Simulation summary

We ran DD-r2SCAN on a complex of a silver-on-zinc substitution and a silicon-on-zinc substitution in B4 ZnO (in its lowest form at each charge) (remark: not checked against measurements) and found that its double donor level (2+/+) above Ev is 0.79 eV, its pressure coefficient of ε(+2/+1) − EV is -6 meV/GPa and its pressure coefficient of the energy separation from the (+2/+1) level up to the CBM is 21 meV/GPa.
We ran HSE06 on a complex of a strontium-on-hafnium substitution and a tungsten-on-hafnium substitution in monoclinic HfO2 (P21/c, No. 14) (in its lowest form at each charge) (remark: not checked against measurements) and found that its double acceptor level (-/2-) above Ev is 4.00 eV, its pressure coefficient of ε(-1/-2) − EV is 24 meV/GPa and its pressure coefficient of the energy separation from the (-1/-2) level up to the CBM is -24 meV/GPa.